First-principles data

| compound | system | method | remark | Zr-91 spin-dipolar hyperfine constant A_dip (A∥ = A_iso + 2A_dip) [MHz] |
|---|---|---|---|---|
| monoclinic zirconium dioxide | (Ti_Zr–Ge_Zr) defect complex, charge +1, spin 1/2, about C1 symmetry, nucleus: Zr with 7 O at 2.02 to 2.32 Å, 2.23 Å from the atom with the most spin | DD-PBE0 on HSE06 geometries | a lower, rearranged state exists; the isotropic part lacks core polarization | -0.74 |